DFT results

compound & case & theory & remark & result \\
\hline
scission of surface-bound CHCHCCH into surface-bound C$_{2}$H$_{2}$ and CHC on Mo(110) & - & harmonic transition-state theory on rev-vdW-DF2 & this method missed its lab check on barriers & log₁₀ of the forward rate constant k$_{f}$ (s⁻¹) at 200 °C 8.9; log₁₀ of the forward rate constant k$_{f}$ (s⁻¹) at 300 °C 9.6; log₁₀ of the forward rate constant k$_{f}$ (s⁻¹) at 400 °C 10.1; log10 of the reverse rate constant in s⁻¹ at 300 °C, per site at unit coverages 1.0 \\
the reaction C2H6* → 2 CH3* on Al/Sc-terminated Al3Sc(111) & - & harmonic transition-state theory on RPBE//rev-vdW-DF2 & the reactant is unbound in this method, so this means little & log₁₀ of the forward rate constant k$_{f}$ (s⁻¹) at 200 °C -13.7; log₁₀ of the forward rate constant k$_{f}$ (s⁻¹) at 300 °C -9.0; log₁₀ of the forward rate constant k$_{f}$ (s⁻¹) at 400 °C -5.6 \\
the reaction CHNH2* → CNH2* + H* on Al/Rh-terminated RhAl(110) & - & harmonic transition-state theory on RPBE//rev-vdW-DF2 & - & log₁₀ of the forward rate constant k$_{f}$ (s⁻¹) at 200 °C 6.1; log₁₀ of the forward rate constant k$_{f}$ (s⁻¹) at 300 °C 7.3; log₁₀ of the forward rate constant k$_{f}$ (s⁻¹) at 400 °C 8.2; log10 of the reverse rate constant in s⁻¹ at 300 °C, per site at unit coverages 5.1 \\
the reaction H2* + Br* → HBr* + H* on Si-terminated C49-TiSi2(021) (axes a < c < b) & - & harmonic transition-state theory on RPBE//rev-vdW-DF2 & - & log10(k$_{f}$/s⁻¹) at 200 °C, per site at unit coverages -5.7; log10(k$_{f}$/s⁻¹) at 300 °C, per site at unit coverages -3.1; log10(k$_{f}$/s⁻¹) at 400 °C, per site at unit coverages -1.2; log10 of the reverse rate constant in s⁻¹ at 300 °C, per site at unit coverages 7.0 \\
reaction Rh(acac)(CO)2* + O* → Rh(CO)2* + CH3C(O)2CHC(CH3)O* on Rh(211) & acac: acetylacetonate & harmonic transition-state theory on r2SCAN+rVV10//rev-vdW-DF2 & the same calculation in rev-vdW-DF2 missed its lab check on barriers; the slab's lower magnetic state isn't used & log10(k$_{f}$/s⁻¹) at 200 °C, per site at unit coverages -9.6; log10(k$_{f}$/s⁻¹) at 300 °C, per site at unit coverages -5.9; log10(k$_{f}$/s⁻¹) at 400 °C, per site at unit coverages -3.4; log10 of the reverse rate constant in s⁻¹ at 300 °C, per site at unit coverages -1.2 \\
reaction cyclo[C(CH(CH3)2)CH(O)CHC(CH3)CHCH]* → cymene* + O* on Ru(0001) & cymene: p-cymene & harmonic transition-state theory on RPBE//rev-vdW-DF2 & - & log₁₀ of the forward rate constant k$_{f}$ (s⁻¹) at 200 °C 7.9; log₁₀ of the forward rate constant k$_{f}$ (s⁻¹) at 300 °C 8.9; log₁₀ of the forward rate constant k$_{f}$ (s⁻¹) at 400 °C 9.6; log10 of the reverse rate constant in s⁻¹ at 300 °C, per site at unit coverages -4.3 \\
MoO(OH)* + H* → MoO* + H$_{2}$O* on the Mo/N-terminated β-Mo$_{2}$N(001) surface & - & harmonic transition-state theory on rev-vdW-DF2 & this method missed its lab check on barriers; the program warned about an electronic state; the saddle is only one stage's, and another may be higher; DFT didn't follow the whole path & log10(k$_{f}$/s⁻¹) at 200 °C, per site at unit coverages -11.4; log10(k$_{f}$/s⁻¹) at 300 °C, per site at unit coverages -7.1; log10(k$_{f}$/s⁻¹) at 400 °C, per site at unit coverages -4.1; log10 of the reverse rate constant in s⁻¹ at 300 °C, per site at unit coverages 10.8 \\
the reaction SiH2Br* → SiH2* + Br* on Si-terminated Mo3Si(110) & - & harmonic transition-state theory on rev-vdW-DF2 & this method missed its lab check on barriers & log₁₀ of the forward rate constant k$_{f}$ (s⁻¹) at 200 °C 12.1; log₁₀ of the forward rate constant k$_{f}$ (s⁻¹) at 300 °C 12.1; log₁₀ of the forward rate constant k$_{f}$ (s⁻¹) at 400 °C 12.2; log10 of the reverse rate constant in s⁻¹ at 300 °C, per site at unit coverages 10.2 \\